DFT results

* amorphous HfO2 with a surface F density of 6.7 nm⁻², reaction BuSH → SBu* + H* (by S-H scission; BuSH = butanethiol), 10 Pa gas pressure, 1.19 nm² cell: transition-state theory on ωB97M-V//r²SCAN+rVV10 (remark: r2SCAN+rVV10 missed its lab check on sticking probabilities; includes a rearrangement of the surface; one patch of a glass that a learned potential made; the slab has a lower form; with estimated vibrations) log10(k/s⁻¹) from the adsorbed state at 250 °C 3.2
* methylated amorphous SiO2 as a model for SiOCH, with 2.8 Si–CH3 nm⁻² and 1.4 OH nm⁻², reaction O-H* + MoCl5 → O-MoCl4* + HCl at a full inhibitor layer of acetic acid (bound by AcOH + OH* → C2H3O2* + H2O; 0.7 per nm²), 10 Pa gas pressure, 1.45 nm² cell: transition-state theory on optB88-vdW//r²SCAN+rVV10 (remark: not checked against measurements; one patch of a glass that a learned potential made; the slab may have a lower form; with estimated vibrations) log10(k/s⁻¹) from the adsorbed state at 400 °C -3.1
* amorphous Si3N4 with 4.3×10¹⁴ cm⁻² NH2 and 4.3×10¹⁴ cm⁻² NH, reaction N-H* + Ru(tmm)(CO)3 → N-Ru(CO)3(tmm·H)* (Ru(tmm)(CO)3 = tricarbonyl(trimethylenemethane)ruthenium) at a full inhibitor layer of 1,2,4-triazole (bound by triazole + NH2* → C2H2N3* + NH3; 3.4 per nm²), less one molecule per cell,, 10 Pa gas pressure, 1.16 nm² cell: transition-state theory on HSE06-D3(BJ)//r²SCAN+rVV10 (remark: not checked against measurements; its edge-sharing tetrahedra may be unusually reactive; one patch of a glass that a learned potential made; the slab has a lower form; with estimated vibrations) log10(k/s⁻¹) from the adsorbed state at 250 °C -5.3
* amorphous Al2O3 with 7.2 OH per nm², reaction O-H* + MoCl5 → O-MoCl4* + HCl at a full inhibitor layer of pivalic acid (bound by tBuCOOH + OH* → C5H9O2* + H2O; 3.6 per nm²), less one molecule per cell,, 1.11 nm² cell, gas at 10 Pa: transition-state theory on optB88-vdW//r²SCAN+rVV10 (remark: not checked against measurements; from a constrained structure, not a true saddle; one patch of a glass that a learned potential made; the slab has a lower form; the true top may be higher; with estimated vibrations) log10(k/s⁻¹) from the adsorbed state at 400 °C 2.2